Calculated properties

Crystal, Theory, Remark, Result
Rh/Au(111) (single adatom), transition-state theory on RPBE with r2SCAN+rVV10's prefactor, "the same calculation in r2SCAN+rVV10 missed its lab check on barriers; functionals disagree on its spin; only a scale, as the barrier is under 3 kT", hop frequency per pathway in the easiest direction at 250 °C 1.9e+11 s⁻¹; hop frequency per pathway in the easiest direction at 400 °C 3.3e+11 s⁻¹
Ga/Ir(111) (single adatom), transition-state theory on RPBE with r2SCAN+rVV10's prefactor, "the same calculation in r2SCAN+rVV10 missed its lab check on barriers; only a scale, as the barrier is under 3 kT", hop frequency per pathway in the easiest direction at 100 °C 1.4e+11 s⁻¹; hop frequency per pathway in the easiest direction at 250 °C 3.2e+11 s⁻¹; hop frequency per pathway in the easiest direction at 400 °C 5.1e+11 s⁻¹
Bi/Ni(100) (single adatom), transition-state theory on r2SCAN+rVV10 with RPBE's prefactor, this method missed its lab check on barriers, hop frequency per pathway in the easiest direction at 25 °C 16 s⁻¹; hop frequency per pathway in the easiest direction at 100 °C 2600 s⁻¹; hop frequency per pathway in the easiest direction at 250 °C 860000 s⁻¹; hop frequency per pathway in the easiest direction at 400 °C 2.1e+07 s⁻¹
lone Ag adatom on 3% biaxially compressed Cu(110), transition-state theory on r2SCAN+rVV10, not checked against measurements, hop frequency per pathway in the easiest direction at 25 °C 3.2e+07 s⁻¹; hop frequency per pathway in the easiest direction at 100 °C 2.9e+08 s⁻¹; hop frequency per pathway in the easiest direction at 250 °C 3.5e+09 s⁻¹; hop frequency per pathway in the easiest direction at 400 °C 1.4e+10 s⁻¹
lone Ta adatom on 1.5% biaxially compressed Mo(110), transition-state theory on RPBE with r2SCAN+rVV10's prefactor, not checked against measurements, hop frequency per pathway in the easiest direction at 25 °C 5700 s⁻¹; hop frequency per pathway in the easiest direction at 100 °C 280000 s⁻¹; hop frequency per pathway in the easiest direction at 250 °C 2.3e+07 s⁻¹; hop frequency per pathway in the easiest direction at 400 °C 2.7e+08 s⁻¹
a single Cu adatom on Ag(111) under 1.5% of biaxial tension, transition-state theory on PBEsol with r2SCAN+rVV10's prefactor, "not checked against measurements; only a scale, as the barrier is under 3 kT", hop frequency per pathway in the easiest direction at 100 °C 1.2e+11 s⁻¹; hop frequency per pathway in the easiest direction at 250 °C 2.8e+11 s⁻¹; hop frequency per pathway in the easiest direction at 400 °C 4.3e+11 s⁻¹
a single W adatom on Ta(110) with Pd in a quarter of its top layer, transition-state theory on r2SCAN+rVV10, not checked against measurements; the added element's arrangement is assumed, hop frequency per pathway in the easiest direction at 25 °C 1.2e-11 s⁻¹; hop frequency per pathway in the easiest direction at 100 °C 6.2e-07 s⁻¹; hop frequency per pathway in the easiest direction at 250 °C 0.15 s⁻¹; hop frequency per pathway in the easiest direction at 400 °C 150 s⁻¹
individual vanadium atom on otherwise adsorbate-free silicon (100) with rows of buckled dimers forming a p(2×2) structure, transition-state theory on rev-vdW-DF2 with r2SCAN+rVV10's prefactor, "the same calculation in r2SCAN+rVV10 missed its lab check on barriers; the adatom is metastable, as it's lower once it enters or rearranges the surface; it lies within the top layers, so is no ordinary adatom; assumes that the spin changes freely along the path; functionals disagree on its spin", hop frequency per pathway in the easiest direction at 25 °C 3.2e-11 s⁻¹; hop frequency per pathway in the easiest direction at 100 °C 1.8e-06 s⁻¹; hop frequency per pathway in the easiest direction at 250 °C 0.48 s⁻¹; hop frequency per pathway in the easiest direction at 400 °C 480 s⁻¹